Task: estimate the HSE06 result for LiH2AsO4 (space group Pna21).
Answer: theoretical least direct gap 6.30 eV and theoretical band gap with spin-orbit coupling 6.30 eV

Task: estimate the r2SCAN+U result for FrCuFeF6 (space group P1).
Answer: energy above hull 0.0 meV/atom, density 5.32 g/cm³ and formation energy with spin-orbit coupling -2.511 eV/atom

Q: What does r2SCAN+rVV10 give for Y8P3Te4Se (space group R-3m)?
A: The permittivity at 633 nm (ε1) is 3.2 and the permittivity at 633 nm (ε2) is 6.0.

Task: estimate the r2SCAN+U result for Fe7(AsO4)6 (space group P-1).
Answer: largest spin moment within a sphere 3.95 μB

Q: What does HSE06 give for LiTaO3 (space group P4/mbm)?
A: The theoretical band gap is 3.88 eV.
Experimentally, LiTaO3 (R3c) has a band gap of 4.8 eV.

Task: estimate the r2SCAN result for Cs2KAg2F7 (space group I4/mmm).
Answer: electrons per atom (filled shells, F 2p) 5.7 and band centre from the Fermi level (filled shells, F 2p) -3.49 eV

Task: estimate the r2SCAN result for HfRhIrIn (space group I-4m2).
Answer: states at the Fermi level per eV per atom of its element (Hf 5d) 0.26, states at the Fermi level per eV per atom of its element (Rh 4d) 0.23, states at the Fermi level per eV per atom of its element (Ir 5d) 0.18, states at the Fermi level per eV per atom of its element (In 5s) 0.019 and states at the Fermi level per eV per atom of its element (In 5p) 0.15

Q: What does r2SCAN give for Zr6BCl14 (space group Cmce)?
A: The gap slope with pressure is -39.3 meV/GPa, the theoretical gap slope with log volume is 0.94 eV, the theoretical least direct gap slope with log volume is 0.94 eV, the log moment slope with log volume is 0.12 and the hydrostatic bulk modulus is 24.0 GPa.

Q: What does GW (G₀W₀@r2SCAN) give for Na5Zr2F13 (space group C2/m)?
A: The theoretical band gap is 11.31 eV.

Task: estimate the r2SCAN+rVV10 result for Cs2Rb3KCl6 (space group C2/m).
Answer: field gradient Vzz (Cs) 1.79 ×10²¹ V/m², field gradient's asymmetry (Cs) 0.82, quadrupole coupling size (Cs) 0.149 MHz, highest NQR line (Cs) 0.030 MHz, field gradient Vzz (K) 0.44 ×10²¹ V/m² and field gradient's asymmetry (K) 0.47

Q: What does r2SCAN give for ScCu2Zn2 (space group I4/mmm)?
A: The quadrupole coupling size (Cu) is 20.6 MHz, the highest NQR line (Cu) is 10.3 MHz, the field gradient Vzz (Zn) is -2.96 ×10²¹ V/m², the field gradient's asymmetry (Zn) is 0.00, the quadrupole coupling size (Zn) is 8.74 MHz and the highest NQR line (Zn) is 2.62 MHz.

Task: estimate the r2SCAN+rVV10 result for CrRuSb6 (space group C2/m).
Answer: sizes of spin moments (with spin-orbit coupling, Cr) 3.12 μB and net spin moment (with spin-orbit coupling) 3.25 μB per formula unit